Simulation summary

crystal & symmetry & method & result \\
\hline
Ca2WTiO6 & C2/m, No. 12 & r²SCAN+rVV10 & volume per atom 12 Å^3/atom \\
GaAl3P4 & Pmm2 & DFT (PBEsol) & theoretical band-gap energy 1.5 eV \\